{"formula": "cubic ZrBaO3", "case": "nitrogen on the oxygen site, 16.7% N-doped", "xc": "vdW-DF2", "cell spin magnetic moment [μ_B]": 1, "highest spin magnetic moment among all atomic sites [μ_B]": 0.821}
{"formula": "rocksalt PbTe", "xc": "r2SCAN", "calculated minimum direct band gap [eV]": 1.094, "measured": "smallest direct gap = 0.32 eV (rocksalt, 300 K, direct)"}
{"formula": "sapphire (Al2O3)", "case": "zirconium on the aluminum site, 1/16 substitution", "xc": "AM05", "calculated largest energy gap near the Fermi level [eV]": 5.386, "calculated gap between the highest occupied and lowest unoccupied levels [eV]": 0.000, "measured": "undoped Al2O3 (α (sapphire), R-3c): band gap = 8.8 eV"}
{"formula": "intermetallic Zr2PtNi", "sg": "#38", "xc": "vdW-DF-cx", "calculated electronic band gap [eV]": 0.00}